Relaxed structures from a DFT study of these cases:
- an O vacancy with added F near the interface of amorphous SiO2 on β-Ga2O3(-201)
- an O vacancy near the interface of amorphous SiO2 on β-Ga2O3(-201)

They can include metastable forms and reference structures, such as a clean host or a free molecule. Learned potentials proposed many of the starting structures, and made any amorphous part.

A periodic cell (FGa60O156Si33, charge -1), relaxed in r2SCAN:
250
Lattice="10.5862 0 0 0.3246 10.5813 0 0 0 27.0751" pbc="T T T"
Ga 3.964 6.854 0.308
Ga 7.937 0.643 0.443
Ga 10.205 2.935 0.623
Ga 1.689 4.806 0.668
O 5.713 7.195 0.846
O 9.727 1.158 0.852
O 3.437 5.188 0.916
O 7.967 9.426 0.883
O 2.023 0.34 1.079
O 1.379 3.059 1.071
O 8.864 6.589 1.123
O 10.665 8.938 1.205
Ga 6.29 8.855 1.263
O 2.936 8.043 1.362
O 5.071 10.154 1.447
O 6.9 1.679 1.494
O 4.082 2.415 1.467
O 6.25 4.505 1.466
O 9.025 3.899 1.585
O 0.746 6.035 1.645
Ga 0.088 0.093 2.237
Ga 4.512 4.117 2.236
Ga 8.969 8.46 2.238
Ga 5.26 1.235 2.34
Ga 6.535 6.141 2.305
Ga 3.457 9.649 2.334
Ga 2.427 2.119 2.35
Ga 7.399 3.288 2.35
Ga 1.402 7.579 2.423
Ga 9.646 5.483 2.568
O 7.125 8.001 2.937
O 9.458 10.068 3.231
O 0.757 1.533 3.268
O 1.646 9.347 3.295
O 3.437 0.757 3.415
O 2.936 3.672 3.404
O 5.037 5.717 3.381
O 10.007 7.315 3.42
O 5.733 2.91 3.478
O 7.905 5.312 3.461
O 6.306 0.107 3.631
O 4.474 8.572 3.626
O 8.504 2.294 3.674
O 10.698 4.386 3.721
O 2.27 6.543 3.759
Ga 7.982 0.615 4.159
Ga 10.212 2.682 4.194
Ga 1.822 4.824 4.24
Ga 3.991 6.909 4.242
Ga 6.134 9.047 4.236
Ga 1.529 9.434 5.204
Ga 3.398 0.943 5.272
Ga 5.581 3.083 5.288
Ga 7.764 5.221 5.307
Ga 9.932 7.326 5.292
O 1.031 7.778 5.84
O 3.208 9.842 5.82
O 5.08 1.398 5.863
O 7.276 3.547 5.876
O 9.464 5.646 5.88
O 0.045 0.045 6
O 7.878 0.711 6.045
O 6.578 6.416 6.027
O 8.722 8.514 5.993
O 2.254 2.145 6.07
O 10.097 2.81 6.069
O 4.428 4.263 6.087
O 1.677 4.919 6.099
O 3.841 7.037 6.091
O 6.005 9.155 6.066
Ga 9.389 10.038 7.035
Ga 6.093 0.359 7.121
Ga 0.703 1.558 7.081
Ga 8.302 2.454 7.078
Ga 2.893 3.668 7.125
Ga 10.51 4.544 7.109
Ga 5.05 5.794 7.102
Ga 2.083 6.672 7.084
Ga 7.201 7.922 7.101
Ga 4.23 8.805 7.107
O 9.505 1.214 8.088
O 3.281 5.42 8.121
O 0.541 6.084 8.115
O 5.451 7.548 8.088
O 2.688 8.205 8.101
O 7.62 9.674 8.08
O 4.856 10.35 8.103
O 6.773 1.874 8.16
O 1.116 3.31 8.158
O 8.958 3.946 8.158
O 10.423 8.948 8.24
O 1.712 0.485 8.316
O 6.108 4.718 8.316
O 8.264 6.812 8.286
O 3.933 2.606 8.369
Ga 9.953 7.277 8.841
Ga 7.788 5.145 8.911
Ga 1.521 9.39 8.865
Ga 3.39 0.939 8.975
Ga 5.607 3.063 8.975
Ga 9.396 1.317 9.944
Ga 0.998 3.407 10.047
Ga 3.154 5.521 9.986
Ga 5.309 7.658 9.956
Ga 7.48 9.8 9.963
O 7.038 8.067 10.397
O 9.212 10.216 10.403
O 4.858 5.953 10.461
O 0.468 1.745 10.584
O 2.686 3.857 10.602
O 9.869 7.293 10.693
O 4.23 8.908 10.68
O 1.362 9.41 10.701
O 6.033 0.357 10.82
O 3.201 1.127 10.79
O 5.65 3.223 10.832
O 7.703 5.176 10.781
O 2.05 6.763 10.762
O 10.396 4.56 10.913
O 8.371 2.257 11.272
Ga 8.028 7.019 11.614
Ga 10.28 9.151 11.637
Ga 0.529 6.158 11.721
Ga 5.773 4.911 11.802
Ga 2.74 8.348 11.75
Ga 1.551 0.679 11.924
Ga 6.493 1.823 11.993
Ga 3.609 2.789 12.019
Ga 8.825 4.103 11.983
Ga 4.731 10.43 11.96
O 8.695 8.63 12.454
O 6.431 6.449 12.618
O 10.451 0.135 12.674
O 3.006 9.979 12.695
O 4.825 1.566 12.79
O 1.999 2.281 12.924
O 4.249 4.41 12.851
O 9.054 5.924 12.93
O 0.769 7.856 12.873
Ga 9.199 1.378 12.977
O 1.486 5.106 12.986
O 3.717 7.25 12.97
O 7.071 3.633 13.159
O 5.782 9.346 13.175
O 9.769 3.078 13.342
O 7.556 0.702 13.358
Ga 3.134 5.68 13.635
Ga 7.557 9.472 13.584
Ga 5.44 7.611 13.693
Ga 0.924 3.505 13.761
Si 8.518 6.524 14.433
Si 0.668 7.836 14.525
O 7.487 7.793 14.528
Si 7.119 3.787 14.826
O 1.783 6.75 15.018
O 7.915 5.184 15.147
O 9.887 7.14 15.064
O 0.998 9.261 15.142
O 4.914 7.22 15.371
O 7.819 2.468 15.484
O 5.633 3.899 15.486
O 0.854 4.141 15.469
O 3.263 5.09 15.679
O 9.417 0.248 15.753
Si 1.627 5.433 15.997
O 1.273 1.106 16.249
Si 0.668 10.324 16.348
Si 8.285 1.212 16.419
O 3.397 2.697 16.381
Si 4.314 4.014 16.399
Si 4.972 8.027 16.733
O 4.073 9.387 16.812
O 7.015 0.349 16.938
O 6.504 8.468 17.111
Si 2.245 1.94 17.249
O 1.062 5.933 17.389
O 9.093 1.79 17.676
O 0.873 9.63 17.75
O 4.638 4.507 17.912
O 4.38 7.085 17.927
Si 6.871 9.766 18.005
O 3.099 1.018 18.228
O 1.443 2.975 18.221
O 8.359 4.232 18.198
Si 3.954 10.089 18.296
Si 8.675 2.791 18.839
Si 4.995 5.868 18.764
O 6.599 6.098 18.796
Si 0.351 6.281 18.819
O 9.313 6.5 18.774
O 5.513 10.167 18.814
Si 8.066 5.534 19.125
O 8.039 9.428 19.064
O 2.914 9.305 19.194
O 0.97 7.588 19.412
O 7.291 2.325 19.532
Si 1.302 9.176 19.536
Si 0.833 3.4 19.664
O 0.711 5.005 19.747
O 9.922 2.808 19.859
O 10.501 10.049 19.89
O 4.363 5.853 20.257
Si 9.01 9.739 20.329
O 8.032 5.101 20.687
O 1.722 2.883 20.9
Si 7.183 1.721 21.031
O 8.135 0.461 21.1
F 3.412 0.239 21.188
O 1.688 9.139 21.239
O 5.652 1.377 21.296
O 8.928 8.56 21.466
Si 4.389 5.498 21.849
Si 7.365 4.431 22.003
O 5.753 4.628 22.041
Si 4.366 1.028 22.148
O 7.67 2.849 22.07
O 3.004 4.745 22.242
Si 2.349 3.274 22.334
O 3.599 2.325 22.668
Si 1.564 9.473 22.762
O 4.44 6.73 22.901
O 1.052 0.493 23.103
Si 9.234 8.705 23.056
O 8.109 5.052 23.272
O 4.713 0.16 23.441
O 10.832 8.695 23.379
O 1.257 3.047 23.537
O 8.629 10.125 23.589
O 2.9 9.137 23.654
O 8.467 7.551 23.878
Si 0.744 1.639 24.186
Si 7.825 6.166 24.387
Si 4.214 9.74 24.391
O 9.748 1.603 24.537
Si 4.865 6.976 24.461
O 6.253 6.196 24.688
O 5.24 8.54 24.684
Si 8.725 0.376 24.894
O 3.772 6.613 25.59
O 1.446 1.394 25.661
O 7.544 0.973 25.786
O 8.492 5.709 25.767
O 3.88 10.469 25.819
O 9.744 9.836 25.889
O 10.551 7.295 26.248
O 1.644 9.352 26.208
Si 2.113 0.158 26.497
Si 10.771 8.844 26.604
O 10.624 4.686 26.708
Si 9.646 6.06 26.806

A periodic cell (FGa60O156Si33, charge +1), relaxed in r2SCAN:
250
Lattice="10.5862 0 0 0.3246 10.5813 0 0 0 27.0751" pbc="T T T"
Ga 7.946 0.533 0.396
Ga 4.009 6.72 0.375
Ga 10.24 2.808 0.658
Ga 1.714 4.689 0.706
O 9.747 1.025 0.818
O 5.761 7.1 0.851
O 8.005 9.32 0.866
O 3.45 5.078 0.993
O 2.164 0.196 1.057
O 1.411 2.939 1.097
O 8.874 6.468 1.117
O 10.669 8.824 1.224
Ga 6.326 8.763 1.276
O 6.924 1.593 1.434
O 2.971 7.925 1.387
O 5.107 10.063 1.422
O 4.112 2.329 1.47
O 6.274 4.421 1.466
O 9.055 3.799 1.587
O 0.755 5.945 1.639
Ga 5.29 1.145 2.316
Ga 7.421 3.191 2.325
Ga 4.545 4.02 2.261
Ga 6.567 6.051 2.313
Ga 8.974 8.375 2.257
Ga 3.485 9.563 2.327
Ga 0.395 10.575 2.271
Ga 2.466 2.022 2.366
Ga 1.417 7.487 2.435
Ga 9.661 5.396 2.582
O 7.143 7.934 2.95
O 0.759 1.444 3.261
O 1.646 9.277 3.285
O 9.454 9.982 3.254
O 3.453 0.674 3.417
O 2.966 3.568 3.443
O 5.066 5.639 3.397
O 10.02 7.237 3.419
O 5.767 2.829 3.465
O 7.928 5.252 3.469
O 6.316 0.043 3.617
O 4.488 8.505 3.626
O 8.517 2.216 3.661
O 10.717 4.305 3.726
O 2.281 6.462 3.769
Ga 7.981 0.552 4.167
Ga 10.219 2.606 4.199
Ga 1.841 4.74 4.242
Ga 4.004 6.84 4.232
Ga 6.14 8.99 4.24
Ga 1.513 9.426 5.189
Ga 3.387 0.922 5.265
Ga 5.575 3.064 5.265
Ga 7.759 5.204 5.31
Ga 9.916 7.312 5.286
O 1.014 7.772 5.833
O 3.184 9.83 5.83
O 5.062 1.391 5.862
O 7.26 3.536 5.879
O 9.453 5.638 5.898
O 0.029 0.043 5.987
O 7.857 0.698 6.046
O 6.575 6.415 6.019
O 8.707 8.505 5.986
O 2.234 2.129 6.059
O 10.072 2.798 6.071
O 4.424 4.252 6.067
O 1.659 4.906 6.098
O 3.83 7.03 6.079
O 5.989 9.149 6.066
Ga 2.065 6.673 7.044
Ga 9.371 10.04 7.022
Ga 6.076 0.355 7.108
Ga 0.679 1.557 7.078
Ga 8.287 2.455 7.078
Ga 2.88 3.653 7.09
Ga 10.492 4.544 7.113
Ga 5.047 5.795 7.074
Ga 7.182 7.926 7.099
Ga 4.214 8.798 7.097
O 9.484 1.224 8.09
O 1.088 3.322 8.146
O 3.27 5.425 8.069
O 0.543 6.092 8.148
O 5.424 7.557 8.087
O 2.673 8.181 8.123
O 7.6 9.676 8.074
O 4.838 10.352 8.106
O 6.758 1.87 8.167
O 8.927 3.956 8.181
O 10.404 8.967 8.229
O 1.691 0.499 8.321
O 6.079 4.745 8.33
O 8.238 6.83 8.299
O 3.907 2.629 8.367
Ga 9.928 7.301 8.819
Ga 1.506 9.4 8.842
Ga 7.76 5.17 8.927
Ga 3.373 0.954 8.961
Ga 5.592 3.074 8.95
Ga 9.347 1.37 9.938
Ga 3.132 5.541 9.878
Ga 5.227 7.739 9.944
Ga 7.438 9.841 9.939
Ga 0.916 3.488 10.017
O 6.959 8.126 10.402
O 9.159 10.274 10.404
O 4.786 6.035 10.488
O 0.413 1.824 10.579
O 2.6 3.937 10.59
O 9.819 7.403 10.679
O 4.165 9.005 10.677
O 1.32 9.415 10.679
O 6.001 0.382 10.835
O 3.173 1.208 10.776
O 5.628 3.267 10.809
O 7.617 5.272 10.815
O 10.276 4.636 10.856
O 2.123 6.665 11.007
O 8.324 2.318 11.293
Ga 10.213 9.227 11.632
Ga 0.319 6.247 11.721
Ga 7.885 7.127 11.669
Ga 5.782 4.985 11.793
Ga 2.682 8.522 11.78
Ga 1.5 0.808 11.901
Ga 6.467 1.863 11.945
Ga 3.595 2.819 11.948
Ga 8.762 4.166 11.981
Ga 4.7 10.501 11.981
O 8.609 8.724 12.491
O 10.413 0.217 12.644
O 4.17 4.482 12.727
Ga 2.958 5.826 12.748
O 6.314 6.553 12.722
O 2.951 10.135 12.71
O 4.815 1.646 12.785
O 1.967 2.389 12.905
O 9.011 6.084 12.925
O 0.737 8.008 12.859
Ga 9.183 1.462 13.019
O 1.26 5.229 12.987
O 3.651 7.44 13.035
O 7.037 3.838 13.135
O 5.69 9.425 13.241
O 7.523 0.813 13.416
O 9.726 3.184 13.361
Ga 7.458 9.583 13.614
Ga 0.901 3.597 13.771
Ga 5.319 7.713 13.891
Si 8.501 6.719 14.433
Si 0.685 7.984 14.507
O 7.385 7.918 14.626
Si 7.045 4.068 14.779
O 1.777 6.904 14.987
O 9.844 7.407 15.031
O 0.99 9.461 15.118
O 7.97 5.358 15.166
O 9.639 0.965 15.433
O 5.567 4.325 15.383
O 7.62 2.719 15.506
O 1.022 4.223 15.468
O 4.675 7.667 15.606
Si 1.679 5.606 15.965
Si 0.304 0.092 16.112
Si 8.263 1.43 16.189
O 3.609 2.819 16.31
O 3.247 5.355 16.26
O 7.345 0.099 16.407
O 1.472 1.177 16.437
Si 4.376 4.236 16.47
Si 4.577 8.181 17.088
O 0.801 6.174 17.19
Si 2.534 2.104 17.275
O 5.905 9.053 17.432
O 3.393 9.229 17.534
O 10.622 10.016 17.471
O 8.673 1.815 17.721
Si 7.056 10.052 17.787
O 4.969 4.46 17.982
O 3.467 1.167 18.207
O 1.823 3.219 18.246
O 4.353 7.022 18.212
O 8.118 4.333 18.279
O 6.225 0.805 18.64
Si 0.27 6.57 18.634
O 9.225 6.643 18.701
Si 8.754 2.97 18.785
O 8.029 9.245 18.809
Si 3.389 10.292 18.751
Si 5.014 5.771 18.954
Si 0.53 9.622 18.967
O 0.771 8.03 19.091
Si 8.059 5.68 19.22
O 6.565 6.232 19.19
O 1.86 10.462 19.239
O 10.145 3.044 19.491
Si 1.013 3.774 19.535
O 0.81 5.376 19.58
O 7.65 2.478 20.09
O 4.274 9.979 20.101
O 10.052 10.129 20.087
Si 6.484 1.177 20.161
Si 8.571 9.524 20.313
O 4.279 5.434 20.37
O 8.391 5.199 20.736
F 5.314 1.857 20.912
O 7.232 0.046 20.972
O 1.573 3.407 20.963
O 8.633 8.309 21.363
O 8.104 2.7 21.486
Si 3.536 10.269 21.543
O 2.78 1.235 21.555
O 2.283 9.22 21.576
Si 7.682 4.321 21.881
O 6.102 4.43 21.854
Si 4.552 4.922 21.902
Si 2.397 2.684 22.123
O 3.671 3.648 22.366
O 10.772 8.166 22.942
Si 9.154 8.381 22.92
O 4.421 10.071 22.892
O 4.332 6.097 22.984
Si 1.559 9.001 23.01
O 8.302 4.61 23.317
O 1.473 2.509 23.452
O 8.786 9.861 23.484
O 1.29 10.503 23.524
O 8.426 7.207 23.728
O 2.71 8.396 23.967
Si 0.791 1.313 24.304
Si 4.082 9.25 24.27
Si 7.897 5.815 24.363
O 5.264 8.172 24.447
O 9.772 1.417 24.519
Si 4.902 6.572 24.453
O 6.315 5.8 24.569
Si 8.786 0.133 24.836
O 3.89 10.184 25.605
O 7.564 0.687 25.696
O 3.897 6.34 25.674
O 1.498 1.217 25.768
O 8.549 5.525 25.774
O 9.836 9.614 25.799
O 10.583 7.139 26.252
O 1.699 9.164 26.285
Si 2.545 10.526 26.5
Si 10.814 8.678 26.646
O 10.671 4.543 26.722
Si 9.686 5.909 26.838

A periodic cell (FGa60O156Si33, charge +1), relaxed in r2SCAN:
250
Lattice="10.5862 0 0 0.3246 10.5813 0 0 0 27.0751" pbc="T T T"
Ga 7.959 0.539 0.381
Ga 4.03 6.729 0.366
Ga 10.253 2.816 0.656
Ga 1.733 4.689 0.71
O 9.764 1.028 0.8
O 5.777 7.109 0.858
O 8.017 9.329 0.864
O 3.471 5.083 0.972
O 2.163 0.208 1.074
O 1.426 2.938 1.096
O 8.903 6.472 1.099
O 10.686 8.834 1.217
Ga 6.34 8.773 1.284
O 6.935 1.597 1.423
O 2.985 7.934 1.378
O 5.116 10.069 1.431
O 4.122 2.332 1.472
O 6.287 4.427 1.464
O 9.067 3.802 1.586
O 0.779 5.941 1.65
Ga 0.088 0.002 2.263
Ga 5.304 1.151 2.317
Ga 7.432 3.194 2.32
Ga 4.557 4.026 2.255
Ga 6.577 6.057 2.314
Ga 8.991 8.385 2.252
Ga 3.498 9.566 2.34
Ga 2.477 2.029 2.374
Ga 1.435 7.49 2.435
Ga 9.674 5.402 2.574
O 7.16 7.942 2.95
O 9.471 9.99 3.248
O 0.768 1.451 3.262
O 1.661 9.28 3.285
O 3.463 0.68 3.424
O 2.975 3.583 3.436
O 5.077 5.642 3.397
O 10.033 7.245 3.414
O 5.778 2.832 3.461
O 7.942 5.264 3.464
O 6.331 0.048 3.615
O 4.505 8.506 3.63
O 8.527 2.22 3.657
O 0.138 4.312 3.726
O 2.297 6.47 3.772
Ga 7.997 0.556 4.166
Ga 10.227 2.614 4.199
Ga 1.847 4.75 4.242
Ga 4.02 6.842 4.239
Ga 6.157 8.995 4.244
Ga 1.521 9.43 5.19
Ga 3.396 0.925 5.272
Ga 5.583 3.07 5.263
Ga 7.766 5.212 5.306
Ga 9.922 7.318 5.282
O 1.02 7.776 5.832
O 3.192 9.832 5.831
O 5.072 1.397 5.861
O 7.268 3.543 5.873
O 9.46 5.645 5.895
O 0.037 0.047 5.987
O 7.867 0.704 6.044
O 6.581 6.422 6.017
O 8.713 8.511 5.983
O 2.241 2.135 6.059
O 10.08 2.803 6.07
O 4.431 4.257 6.067
O 1.665 4.911 6.098
O 3.838 7.035 6.083
O 5.998 9.156 6.068
Ga 2.07 6.678 7.045
Ga 9.378 10.045 7.023
Ga 6.083 0.361 7.11
Ga 0.687 1.562 7.08
Ga 8.294 2.461 7.075
Ga 2.886 3.659 7.092
Ga 10.498 4.55 7.112
Ga 5.053 5.8 7.077
Ga 7.189 7.933 7.101
Ga 4.22 8.804 7.101
O 9.492 1.228 8.088
O 1.092 3.326 8.147
O 3.273 5.428 8.07
O 0.547 6.098 8.148
O 5.431 7.564 8.088
O 2.678 8.186 8.124
O 7.607 9.683 8.076
O 4.843 10.36 8.106
O 6.766 1.877 8.164
O 8.933 3.962 8.177
O 10.41 8.972 8.229
O 1.698 0.504 8.323
O 6.087 4.748 8.327
O 8.244 6.836 8.298
O 3.913 2.632 8.368
Ga 9.933 7.306 8.823
Ga 1.51 9.406 8.845
Ga 7.766 5.174 8.926
Ga 3.379 0.959 8.968
Ga 5.598 3.078 8.95
Ga 9.354 1.373 9.935
Ga 3.129 5.547 9.88
Ga 5.23 7.745 9.946
Ga 7.441 9.849 9.944
Ga 0.918 3.491 10.019
O 6.962 8.133 10.403
O 9.163 10.28 10.407
O 4.786 6.039 10.479
O 0.417 1.826 10.584
O 2.602 3.94 10.592
O 9.818 7.408 10.683
O 4.167 9.015 10.673
O 1.318 9.419 10.682
O 5.999 0.392 10.832
O 3.171 1.216 10.783
O 5.633 3.271 10.808
O 7.621 5.276 10.811
O 10.278 4.641 10.854
O 2.116 6.67 11.005
O 8.331 2.324 11.284
Ga 10.214 9.235 11.642
Ga 0.319 6.25 11.723
Ga 7.889 7.133 11.669
Ga 5.782 4.986 11.783
Ga 2.682 8.529 11.775
Ga 1.501 0.817 11.915
Ga 6.469 1.869 11.95
Ga 3.592 2.825 11.957
Ga 8.763 4.172 11.979
Ga 4.703 10.506 11.985
O 8.609 8.731 12.496
O 10.415 0.224 12.659
O 4.172 4.488 12.726
O 6.316 6.549 12.705
O 2.953 10.139 12.713
O 4.815 1.651 12.788
Ga 2.956 5.829 12.757
O 1.964 2.4 12.921
O 9.015 6.083 12.924
O 0.732 8.024 12.87
Ga 9.178 1.474 12.999
O 1.259 5.232 12.988
O 3.656 7.444 13.011
O 7.046 3.824 13.131
O 5.695 9.428 13.244
O 7.526 0.814 13.397
O 9.726 3.188 13.362
Ga 7.463 9.586 13.63
Ga 0.894 3.609 13.789
Ga 5.324 7.707 13.869
Si 8.502 6.704 14.437
Si 0.678 7.992 14.518
O 7.379 7.897 14.611
Si 7.063 4.039 14.78
O 1.775 6.911 14.979
O 9.839 7.404 15.041
O 7.98 5.336 15.162
O 0.975 9.462 15.16
O 5.581 4.302 15.372
O 9.651 0.985 15.507
O 7.62 2.684 15.505
O 0.989 4.251 15.485
O 4.609 7.645 15.558
Si 1.686 5.621 15.972
Si 0.31 0.105 16.151
Si 8.235 1.398 16.226
O 3.259 5.324 16.191
O 7.349 0.01 16.301
O 3.619 2.781 16.293
Si 4.379 4.207 16.441
O 1.503 1.168 16.47
Si 4.726 8.073 17.063
O 0.887 6.242 17.228
Si 2.508 2.17 17.28
O 6.237 8.599 17.306
O 10.703 10.047 17.543
O 3.776 9.33 17.572
Si 7.141 9.843 17.656
O 8.49 1.693 17.793
O 4.93 4.412 17.966
O 1.828 3.335 18.193
O 4.331 6.968 18.193
O 3.37 1.285 18.343
O 8.129 4.209 18.298
O 5.945 0.406 18.474
O 9.158 6.573 18.591
Si 10.782 6.554 18.627
O 8.211 9.264 18.726
Si 3.461 10.348 18.74
Si 8.679 2.825 18.906
Si 5.01 5.712 18.941
Si 0.52 9.61 19.045
O 6.558 6.158 19.143
Si 8.046 5.574 19.181
O 0.633 8.009 19.178
O 1.983 10.241 19.319
O 10.189 2.899 19.378
Si 0.955 3.766 19.497
O 0.681 5.351 19.585
Si 5.722 0.504 20.051
O 10.053 10.223 20.139
O 7.715 2.356 20.177
O 4.501 10.205 20.201
Si 8.557 9.567 20.282
O 4.301 5.414 20.375
F 5.253 1.86 20.65
O 8.381 5.173 20.717
O 7.24 10.387 20.848
O 1.569 3.427 20.92
O 8.711 8.341 21.319
O 8.214 2.662 21.523
O 2.774 1.296 21.563
O 2.454 9.217 21.604
Si 3.574 10.376 21.686
Si 7.726 4.23 21.86
O 6.132 4.37 21.876
Si 4.611 4.916 21.905
Si 2.375 2.764 22.118
O 3.66 3.69 22.381
O 0.266 8.201 22.901
Si 9.221 8.397 22.872
O 4.4 6.12 22.968
Si 1.637 9.018 23.017
O 4.481 10.197 23
O 8.343 4.611 23.289
O 1.459 2.556 23.445
O 8.838 9.874 23.442
O 1.382 10.544 23.473
O 8.513 7.216 23.683
O 2.778 8.437 23.997
Si 0.828 1.331 24.295
Si 7.964 5.823 24.311
Si 4.146 9.28 24.339
Si 4.97 6.596 24.436
O 5.331 8.205 24.43
O 9.817 1.39 24.532
O 6.385 5.841 24.552
Si 8.809 0.118 24.819
O 7.586 0.674 25.676
O 1.566 1.234 25.744
O 8.605 5.549 25.735
O 3.96 6.378 25.656
O 3.945 10.178 25.687
O 9.837 9.577 25.774
O 10.65 7.133 26.26
O 1.706 9.202 26.272
Si 2.567 10.546 26.521
Si 10.835 8.68 26.641
O 10.694 4.542 26.724
Si 9.718 5.916 26.822
